First-principles data

ordered Zr₀.₂₅Ti₀.₇₅Au (P4mm)
functional: DFT-PBEsol
remark: without LO-TO splitting
highest zone-center phonon frequency: 273 cm⁻¹